Simulation summary

Formula; Method; Energy from the start [eV]
Si: silicon with 1 P and 2 Sb added, and 4 Si removed, in charge state +2, structure c15797; PBEsol; -0.33